First-principles data

| Formula | Symmetry | System | Method | IP [eV] |
|---|---|---|---|---|
| Cd3S2Te | P63mc | (10-10) surface, 3.7 Å film | PBEsol | 5.1 |